Computed values

Crystal & Symmetry & Case & Method & Result \\
\hline
HgZnCd2S4 & Amm2 & - & WC & cell volume per atom 23.2 Å³ per atom \\
Ti4Cu5Ag & Cmmm & - & HSE06 & calculated band gap E_g 0.00 eV \\
Ti5V3N2 & I4/mmm & - & r²SCAN & S-wave velocity of the polycrystalline material 4.457 km s⁻¹; Debye temperature from elastic constants 620.9 K \\
TiTaMo2 & P4/mmm & Hf_Ta center, substitution level 1/8 & mBEEF & electronic DOS in a window of about ±0.4 eV centered on the Fermi energy 1.230 states/eV per atom \\